First-principles data

[rSCAN] TaRu2Al3 (P4mm) (remark: doubtful: it includes the strain energy of another functional's geometry): formation energy from the elements = -0.61 eV/atom